Calculated properties

Q: What does r2SCAN + SOC give for CsRbTlCl3 (P2_1/m)?
A: The valence spin splitting is 0.00 meV, the valence spin splitting coefficient α is 0.00 eV Å, the conduction spin splitting is 0.00 meV and the conduction spin splitting coefficient α is 0.00 eV Å.

Task: estimate the r2SCAN result for In4Sn (C2/m).
Answer: electrons per atom (filled shells, Sn 5p) 2.3 and band centre from the Fermi level (filled shells, Sn 5p) -3.01 eV

Task: estimate the r2SCAN result for monazite PrPO4.
Answer: distance to the next valence band 0.02 eV

Q: What does r2SCAN give for CaLaIrGe2 (C2/m)?
A: The mean Bader charge (Ca) is 1.38 e, the mean Bader charge (La) is 1.42 e, the mean Bader charge (Ir) is -1.45 e and the mean Bader charge (Ge) is -0.67 e.